Simulation summary

[r2SCAN+rVV10] Au₃VSe₄ (space group P4̄3m): energy of formation = -0.22 eV per atom
[DFT (PBEsol)] SrInGaSe₄ (space group I222): bulk modulus = 32 GPa
[AM05] Mg₂PtZn₃ (space group R3̄m): volume = 15.8 Å³ per atom
[DFT (PBEsol)] ScCuSn (space group P63mc): resistivity times mean free path, ρλ (along c) = 90.34 10⁻¹⁶ Ω m²
[DFT (PBEsol)] CaAs2O6 (space group P-31m): volume = 11.7 Å³ per atom
[HSE06 hybrid DFT] K2NaLiCu4Se4 (space group C2/m): highest zone-centre vibration of the computed cell = 227.3 cm⁻¹
[r2SCAN+rVV10+SOC] SrCaNBr (space group P3̄m1): volume = 22.1 Å³ per atom
[r2SCAN+SOC] NbTi₅C₆ (space group P3̄m1), -1.5% uniaxial strain along [0001]: volume = 10.2 Å³ per atom
[MACE-MPA-0 (machine-learned potential)] PdCuIn₂ (space group Fm3̄m): bulk modulus = 93 GPa
[HLE16] KSrHgAs (space group F4̄3m): mean electron mass = 0.28 electron masses
[HSE06 hybrid DFT] CaGaAlSe₂S₂ (space group P2₁): energy of formation = -1.27 eV per atom
[r2SCAN meta-GGA] W₈Hg (space group I4/mmm): lowest optical phonon at the zone centre (negative if imaginary) = 65.03 cm⁻¹